Compound	Space group	Case	Theory	Remark	Result
Sc2AgAl2	P4/mbm	neutral Ag vacancy, 30-atom cell, from the pure elements	LDA	doubtful: it includes the strain energy of another functional's geometry	energy of formation 2.13 eV
rhombohedral SiP	#160	freestanding sheet, number of layers: 4	r²SCAN+D3(BJ)	-	energy of cleavage 0.33 J/m²
cubic CaAgCu4	#216	-	r²SCAN+SOC	-	DOS within ~0.4 eV of EF 0.397 states/eV per atom
BaFeCoP2	I-4m2	neutral Fe-on-Co antisite, 25-atom cell, from the pure elements	SevenNet-l3i5 (machine-learned potential)	-	energy of formation -0.15 eV
Cu7Zn2	P-62m	neutral Zn-on-Cu antisite (13-fold site), 27-atom cell	PBEsol	-	DOS within ~0.4 eV of EF 0.291 states/eV per atom
rhombohedral Zr6TiC7	#166	neutral C vacancy (VC) (site 3 of 4), vs. pure elements, 42 atoms/cell	SevenNet-0 (machine-learned potential)	-	energy of formation 1.34 eV
Pb4SnS4Se	C2/m	neutral Sn interstitial, 30-atom cell	r2SCAN	-	displacement d_max of the most displaced host atom 1.242 Å
SiAs	-	neutral Si vacancy (site 2 of 3) in a sheet, 36-atom cell	LDA	-	ionisation energy 5.15 eV
Zr2TiSe6	-	neutral Ti-on-Zr antisite in a sheet, 36-atom cell	r2SCAN	-	computed widest DOS gap near the Fermi level EF 0.449 eV; computed ε(lowest unoccupied) − ε(highest occupied) 0.449 eV
orthorhombic BaCoSi2	#59	Ca-for-Ba substitution (CaBa), site fraction 1/8	HSE06	-	DOS within ~0.4 eV of EF 0.414 states/eV per atom
tetragonal ordered Sr0.5Ca0.5Te2(100) surface	#125	6.8 Å thin film	sX-LDA	-	computed Eg 1.64 eV
MgSc2Au4Al	R-3m	Sn substituting for Mg, 1 in 4	r2SCAN	-	energy of substitution 0.57 eV